First-principles data

Within r²SCAN+rVV10, AgInSiSe4 (I-4) is found to have an in-plane (ab) electron effective mass of 0.18 mₑ and an electron effective mass along c of 0.35 mₑ.

Ga7S10 (R32) was studied in DFT-r2SCAN, where its in-plane (ab) electron effective mass equals 2.3 mₑ and its electron effective mass along c equals 0.56 mₑ.

NaLi3Np2S6 (C2/m) was studied in DFT-r2SCAN, where its electron effective mass along a direction 21° from [101] equals 16 mₑ and its b-axis electron effective mass equals 29 mₑ.

Within DFT-r2SCAN, Ba2AmSbO6 (R-3) is found to have an in-plane (ab) electron effective mass of 3.4 mₑ and an electron effective mass along c of 2.6 mₑ.